First-principles data

Task: estimate the MVS result for ordered Cd0.5Mg0.5O (Cmc21).
Answer: calculated energy gap 1.4 eV

Q: What does LDA (VWN) give for iron silicide (Fe3Si) (Fm-3m) (+2.4% uniaxial strain along [001], other dimensions held)?
A: The calculated energy gap is 0.0 eV.
As measured, unstrained Fe3Si (Fm-3m) has a band gap of 0 eV (metallic, no gap).

Task: estimate the N12 result for BSiPN4 (R3).
Answer: calculated energy gap 4.4 eV

Task: estimate the DFT-r2SCAN result for vacancy-ordered double perovskite Rb2SeBr6.
Answer: calculated energy gap 2.0 eV

Q: What does GW (G0W0@r2SCAN) give for ZrTeSe4 (C2/m) (-3% biaxial strain in the (100) plane)?
A: The calculated energy gap is 0.8 eV.

Q: What does BEEF-vdW give for iron palladium sulfide (FePdS2) (P-6m2) (at 16 GPa)?
A: The calculated energy gap is 0.0 eV.

Q: What does evGW0@PBEsol give for TiZrSe2H2Br2 (R3m) (-2.25% biaxial strain in the (0001) plane, other dimensions held)?
A: The calculated energy gap is 2.7 eV.

Task: estimate the DD-r2SCANH result for CdClI (P2/m).
Answer: calculated energy gap 4.2 eV

Task: estimate the DFT-PBEsol result for cobalt iridium fluoride (CoIrF6) (P3).
Answer: calculated energy gap 0.0 eV

Q: What does B3PW91 give for ordered MoS0.5Se1.5 (Cm)?
A: The calculated energy gap is 1.9 eV.

Task: estimate the HSE06+D3 result for GaTlSSe (P3m1) (+2.25% uniaxial strain along [1-100], other dimensions held).
Answer: calculated energy gap 0.8 eV

Task: estimate the DD-RSH-CAM result for CsK2InBr4 (I4/mmm) (at 1 GPa).
Answer: calculated energy gap 4.3 eV

Q: What does WC give for the Co-Cu compound Co3Cu (P-6m2)?
A: The calculated energy gap is 0.0 eV.

Task: estimate the DD-RSH-CAM result for alpha-KrF2 (I4/mmm) (at 0.5 GPa).
Answer: calculated energy gap 8.8 eV

Q: What does DFT-HSE06 give for manganese boride (MnB) (Cmcm)?
A: The calculated energy gap is 0.0 eV.
When MnB (Pnma) is measured, the band gap is 0 eV (a metal, no gap).

Task: estimate the HSE03 result for NbV2S2Se4 (P3m1) (spins ferromagnetic).
Answer: calculated energy gap 0.0 eV

Q: What does HISS give for Ni6Pt2Fe6PdCo (Cm)?
A: The calculated energy gap is 0.0 eV.

Task: estimate the DFT-r2SCAN result for Mo4IrRhNi2 (P4/mmm).
Answer: calculated energy gap 0.0 eV

Task: estimate the DFT-PBEsol result for MoRu6Co (Cmm2) (+1.6% uniaxial strain along [010], other dimensions held).
Answer: calculated energy gap 0.0 eV

Q: What does HSE06+D3(BJ) give for cesium strontium hydride (CsSrH3) (Pm-3m)?
A: The calculated energy gap is 3.9 eV.

Task: estimate the N12 result for Mn3FeRu12 (Im-3m).
Answer: calculated energy gap 0.0 eV

Q: What does DFT-PBEsol give for Ni2Gd (Fd-3m)?
A: The calculated energy gap is 0.0 eV.

Task: estimate the DFT-HSE06 result for antiperovskite Ba3SnO (Pm-3m) (-3% biaxial strain in the (001) plane).
Answer: calculated energy gap 0.0 eV

Q: What does DFT-HSE06 give for lithium manganese iodide (LiMnI4) (P2/m)?
A: The calculated energy gap is 0.0 eV.

Q: What does DFT (LDA) give for LaFI2 (R3m)?
A: The calculated energy gap is 2.5 eV.

Task: estimate the HSE06+D3(BJ) result for AsSe (P21/c).
Answer: calculated energy gap 1.8 eV
In the lab, AsSe (amorphous) shows an optical gap of 1.55 eV (298 K, glass; edge at 15% transmission, 0.178 cm thick (absorption about 8 cm-1), optical transmission).

Q: What does DFT (LDA) give for an atomically thin sheet of ordered SnS0.5Se1.5?
A: The calculated energy gap is 0.7 eV.

Q: What does HISS+SOC give for scandium platinum antimonide (ScPt5Sb) (P4/mmm) (+3.6% uniaxial strain along [100], other dimensions held)?
A: The calculated energy gap is 0.0 eV.

Q: What does DFT-PBEsol give for CdPb4S4Te (I4/m)?
A: The calculated energy gap is 0.5 eV.

Q: What does DFT (LDA) give for VPd3 (Pm-3m) (spins up-up-down-down)?
A: The calculated energy gap is 0.0 eV.

Task: estimate the DFT-HSE06 result for the Hf-Al compound Hf3Al (Pm-3n).
Answer: calculated energy gap 0.0 eV

Task: estimate the mBEEF result for indium aluminum phosphide (In6AlP7) (R3m).
Answer: calculated energy gap 1.4 eV